{"formula": "amorphous In-Ga oxide (In:Ga = 1:2)", "case": "In atom (bonded to 5 O at 2.03 to 2.29 Å), defect-free, quenched sample 1", "xc": "DFT (r2SCAN)", "remark": "such values missed their lab check, which had only other elements; a learned potential made the glass", "C_Q(¹¹⁵In) [MHz]": 356, "electric-field-gradient (EFG) asymmetry η": 0.40}
{"formula": "amorphous InGaZnO_x (In/Ga/Zn molar ratio 1/2/1)", "case": "In atom (bonded to 5 O; 1.80 Å from the defect) at an O vacancy (charge +2; the missing O was bonded to 1 In and 2 Ga; nearest metals In at 1.8 Å, Ga at 1.9 Å, Ga at 2.2 Å, Ga at 3.5 Å and Zn at 3.7 Å)", "xc": "DFT (r2SCAN)", "remark": "such values missed their lab check, which had only other elements; a learned potential made the glass; includes a lasting rearrangement of the glass", "C_Q(¹¹⁵In) [MHz]": 159, "electric-field-gradient (EFG) asymmetry η": 0.79}
{"formula": "amorphous InGaZnO4 generated with a cooling rate of 270 K/ps", "case": "In atom (bonded to 5 O; 3.17 Å from the defect) at interstitial H (charge -1; as a hydroxyl; nearest metals Zn at 2.1 Å, Ga at 2.3 Å, Ga at 2.5 Å, In at 2.9 Å and In at 3.2 Å)", "xc": "DFT (r2SCAN)", "remark": "such values missed their lab check, which had only other elements; a learned potential made the glass; metals trap two of the electrons, and in HSE06 such forms are almost never as stable as charge +1; includes a lasting rearrangement of the glass", "C_Q(¹¹⁵In) [MHz]": 254, "electric-field-gradient (EFG) asymmetry η": 0.69}
{"formula": "amorphous In-Zn oxide (In:Zn = 1:1)", "case": "In atom (bonded to 6 O; 2.91 Å from the defect) at interstitial H (charge +1; as a hydroxyl; nearest metals In at 2.3 Å, Zn at 2.5 Å, In at 2.6 Å, In at 2.6 Å and In at 2.9 Å)", "xc": "HSE06 on r2SCAN geometries", "remark": "such values missed their lab check, which had only other elements; a learned potential made the glass", "C_Q(¹¹⁵In) [MHz]": 201}
{"formula": "amorphous In2O3", "case": "In atom (bonded to 6 O at 2.05 to 2.47 Å), defect-free, quenched sample 1", "xc": "DFT (r2SCAN)", "remark": "such values missed their lab check, which had only other elements; a learned potential made the glass", "C_Q(¹¹⁵In) [MHz]": 208, "electric-field-gradient (EFG) asymmetry η": 0.39}
{"formula": "amorphous InGaZnO_x (In/Ga/Zn molar ratio 2/1/1)", "case": "In atom (bonded to 6 O; 3.44 Å from the defect) at interstitial H (charge -1; as a hydroxyl; nearest metals Zn at 2.3 Å, In at 2.6 Å, In at 2.7 Å, In at 3.0 Å and In at 3.0 Å)", "xc": "LAK on r2SCAN geometries", "remark": "such values missed their lab check, which had only other elements; a learned potential made the glass; it may ionize in a larger cell; metals trap two of the electrons, and in HSE06 such forms are almost never as stable as charge +1", "C_Q(¹¹⁵In) [MHz]": 268}
{"formula": "amorphous InGaZnO_x (In/Ga/Zn molar ratio 1/1/2)", "case": "In atom (bonded to 6 O; 3.71 Å from the defect) at interstitial H (charge -1; as H on metal; nearest metals Zn at 1.7 Å, Zn at 1.9 Å, In at 2.2 Å, Zn at 2.7 Å and Ga at 3.5 Å)", "xc": "DFT (r2SCAN)", "remark": "such values missed their lab check, which had only other elements; a learned potential made the glass; usually not the lowest form at this charge", "C_Q(¹¹⁵In) [MHz]": 189, "electric-field-gradient (EFG) asymmetry η": 0.49}
{"formula": "amorphous InGaZnO_x (In/Ga/Zn molar ratio 10/1/1)", "case": "In atom (bonded to 5 O; 3.96 Å from the defect) at an O vacancy (charge +2; the missing O was bonded to 4 In; nearest metals In at 2.1 Å, In at 2.4 Å, In at 2.6 Å, In at 2.6 Å and Zn at 3.4 Å)", "xc": "LAK on r2SCAN geometries", "remark": "such values missed their lab check, which had only other elements; a learned potential made the glass", "C_Q(¹¹⁵In) [MHz]": 386}
{"formula": "amorphous InGaZnO_x (In/Ga/Zn molar ratio 1/3/6)", "case": "In atom (with a share of the trapped electrons; neighbours O at 2.09, 2.20, 2.20 and 2.26 Å; nearest metal Zn at 2.61 Å; 4.48 Å from the defect) at interstitial H (charge -1; as a hydroxyl; nearest metals Zn at 2.4 Å, Zn at 2.4 Å, Zn at 2.6 Å, Ga at 2.7 Å and Ga at 2.8 Å)", "xc": "LAK on r2SCAN geometries", "remark": "such values missed their lab check, which had only other elements; a learned potential made the glass; metals trap two of the electrons, and in HSE06 such forms are almost never as stable as charge +1; includes a lasting rearrangement of the glass", "C_Q(¹¹⁵In) [MHz]": -242, "electric-field-gradient (EFG) asymmetry η": 0.70}
{"formula": "amorphous InGaZnO_x (In/Ga/Zn molar ratio 2/2/1)", "case": "In atom (bonded to 5 O at 2.02 to 2.46 Å), defect-free, quenched sample 5", "xc": "HSE06 on r2SCAN geometries", "remark": "such values missed their lab check, which had only other elements; a learned potential made the glass; the sign means little, as η is near 1", "C_Q(¹¹⁵In) [MHz]": -225}
{"formula": "amorphous In-Zn-O with In:Zn = 1:2", "case": "In atom (bonded to 6 O at 2.14 to 2.27 Å) (the higher in coupling of 2 such), defect-free, quenched sample 2", "xc": "r2SCAN with semicore states", "remark": "such values missed their lab check, which had only other elements; a learned potential made the glass", "C_Q(¹¹⁵In) [MHz]": 121}
{"formula": "amorphous InGaZnO_x (In/Ga/Zn molar ratio 4/1/1)", "case": "In atom (neighbours O at 2.07, 2.11, 2.16 and 2.21 Å; H at 1.80 Å; nearest metal Ga at 3.03 Å; 1.6 Å from the defect) at an O vacancy holding two H (charge +2; as one H on metal and a hydroxyl; the missing O was bonded to 2 In, 1 Ga and 1 Zn; nearest metals In at 1.6 Å, Ga at 2.4 Å, In at 2.5 Å, Zn at 2.8 Å and In at 3.7 Å)", "xc": "DFT (r2SCAN)", "remark": "such values missed their lab check, which had only other elements; a learned potential made the glass", "C_Q(¹¹⁵In) [MHz]": -188, "electric-field-gradient (EFG) asymmetry η": 0.48}
{"formula": "amorphous InGaZnO_x (In/Ga/Zn molar ratio 3/1/2)", "case": "In atom (bonded to 5 O; 2.64 Å from the defect) at an O vacancy holding one H (charge +1; as H on metal; the missing O was bonded to 3 In; nearest metals In at 2.1 Å, In at 2.2 Å, In at 2.6 Å, Zn at 3.3 Å and Zn at 3.5 Å)", "xc": "LAK on r2SCAN geometries", "remark": "such values missed their lab check, which had only other elements; a learned potential made the glass", "C_Q(¹¹⁵In) [MHz]": -191}
{"formula": "amorphous InGaZnO_x (In/Ga/Zn molar ratio 4/2/3)", "case": "In atom (bonded to 6 O at 2.10 to 2.32 Å) (the lower in coupling of 2 such), defect-free, quenched sample 5", "xc": "DFT (r2SCAN)", "remark": "such values missed their lab check, which had only other elements; a learned potential made the glass", "C_Q(¹¹⁵In) [MHz]": -195, "electric-field-gradient (EFG) asymmetry η": 0.82}
{"formula": "amorphous InGaZnO_x (In/Ga/Zn molar ratio 3/2/1)", "case": "In atom (bonded to 6 O at 2.11 to 2.44 Å), defect-free, quenched sample 1", "xc": "DFT (r2SCAN)", "remark": "such values missed their lab check, which had only other elements; a learned potential made the glass", "C_Q(¹¹⁵In) [MHz]": -217, "electric-field-gradient (EFG) asymmetry η": 0.89}
{"formula": "amorphous InGaZnO_x (In/Ga/Zn molar ratio 3/1/1)", "case": "In atom (bonded to 6 O at 2.09 to 2.54 Å), defect-free, quenched sample 3", "xc": "DFT (r2SCAN)", "remark": "such values missed their lab check, which had only other elements; a learned potential made the glass", "C_Q(¹¹⁵In) [MHz]": -226, "electric-field-gradient (EFG) asymmetry η": 0.40}
{"formula": "amorphous InGaZnO_x (In/Ga/Zn molar ratio 5/1/3)", "case": "In atom (with a share of the trapped electrons; neighbours O at 2.20, 2.22, 2.23 and 2.25 Å; nearest metal In at 2.91 Å; 1.82 Å from the defect) at an O vacancy holding one H (charge -1; as H on metal; the missing O was bonded to 2 In, 1 Ga and 1 Zn; nearest metals In at 1.8 Å, In at 1.9 Å, In at 2.7 Å, In at 3.3 Å and Ga at 3.6 Å)", "xc": "LAK on r2SCAN geometries", "remark": "such values missed their lab check, which had only other elements; a learned potential made the glass; it may ionize in a larger cell; metals trap two of the electrons, and in HSE06 such forms are almost never as stable as charge +1", "C_Q(¹¹⁵In) [MHz]": 242, "electric-field-gradient (EFG) asymmetry η": 0.72}
{"formula": "amorphous In-Ga-O with In:Ga = 3:1", "case": "In atom (bonded to 5 O; 3.45 Å from the defect) (the lower in coupling of 2 such) at an O vacancy holding one H (charge -1; as H on metal; the missing O was bonded to 2 In and 1 Ga; nearest metals In at 2.0 Å, In at 2.0 Å, In at 3.4 Å, In at 3.4 Å and In at 3.5 Å)", "xc": "DFT (r2SCAN)", "remark": "such values missed their lab check, which had only other elements; a learned potential made the glass; metals trap two of the electrons, and in HSE06 such forms are almost never as stable as charge +1; the sign means little, as η is near 1", "C_Q(¹¹⁵In) [MHz]": -190, "electric-field-gradient (EFG) asymmetry η": 0.98}
{"formula": "amorphous In-Ga-O with In:Ga = 2:1", "case": "In atom (bonded to 6 O at 2.11 to 2.34 Å), defect-free, quenched sample 1", "xc": "LAK on r2SCAN geometries", "remark": "such values missed their lab check, which had only other elements; a learned potential made the glass", "C_Q(¹¹⁵In) [MHz]": -92}
{"formula": "amorphous InGaZnO_x (In/Ga/Zn molar ratio 2/1/2)", "case": "In atom (bonded to 5 O at 2.07 to 2.13 Å), defect-free, quenched sample 4", "xc": "r2SCAN with semicore states", "remark": "such values missed their lab check, which had only other elements; a learned potential made the glass", "C_Q(¹¹⁵In) [MHz]": 239}
{"formula": "amorphous In-Zn-O with In:Zn = 2:1", "case": "In atom (bonded to 5 O at 2.08 to 2.25 Å), defect-free, quenched sample 2", "xc": "r2SCAN with semicore states", "remark": "such values missed their lab check, which had only other elements; a learned potential made the glass", "C_Q(¹¹⁵In) [MHz]": 201}
{"formula": "amorphous InGaZnO_x (In/Ga/Zn molar ratio 1/3/2)", "case": "In atom (bonded to 5 O and 1 H; to 5 O without the defect; 2.23 Å from the defect) at an O vacancy holding two H (charge +2; as one H on metal and a hydroxyl; the missing O was bonded to 2 In and 1 Ga; nearest metals Ga at 1.9 Å, In at 2.1 Å, In at 2.2 Å, Ga at 3.2 Å and Ga at 3.2 Å)", "xc": "DFT (r2SCAN)", "remark": "such values missed their lab check, which had only other elements; a learned potential made the glass", "C_Q(¹¹⁵In) [MHz]": 381, "electric-field-gradient (EFG) asymmetry η": 0.74}
{"formula": "amorphous In-Ga-O with In:Ga = 1:5", "case": "In atom (bonded to 5 O; 3.73 Å from the defect) at an O vacancy (charge +2; the missing O was bonded to 1 In and 3 Ga; nearest metals In at 2.0 Å, Ga at 2.2 Å, Ga at 2.4 Å, Ga at 2.8 Å and Ga at 3.3 Å)", "xc": "LAK on r2SCAN geometries", "remark": "such values missed their lab check, which had only other elements; a learned potential made the glass; includes a lasting rearrangement of the glass", "C_Q(¹¹⁵In) [MHz]": 139}
{"formula": "amorphous In-Ga-Zn oxide (In:Ga:Zn = 5:1:6)", "case": "In atom (bonded to 6 O at 2.11 to 2.32 Å), defect-free, quenched sample 4", "xc": "r2SCAN with semicore states", "remark": "such values missed their lab check, which had only other elements; a learned potential made the glass", "C_Q(¹¹⁵In) [MHz]": -203}